Calculated properties

PET-OMat-S (machine-learned potential) gives VMoB [Cmcm] a formation energy of -0.50 eV per atom.

SevenNet-l3i5 (machine-learned potential) predicts that tetragonal La₂Y₄Li₅Cu [I4/mmm] has a formation energy of 0.12 eV per atom.

RPA@r²SCAN predicts that trigonal ZrPd₂O₆ [P-31m] has a formation energy of -1.42 eV per atom.

GGA-PBEsol gives orthorhombic Zn₃Hg₂S₄Te [Imm2] a formation energy of -0.47 eV per atom.

GGA-PBEsol predicts that tetragonal YScTa₂O₈ [I-4] has a formation energy of -3.28 eV per atom.

r²SCAN+rVV10 predicts that Ti2FeN [R-3m] has a formation energy of -1.00 eV per atom.

DFT-LDA gives tetragonal Sr₂ScPt₄Ga₃ [P-4m2] a formation energy of -0.92 eV per atom.

WC predicts that monoclinic PbHgSe₂ [C2/m] has a formation energy of -0.42 eV per atom.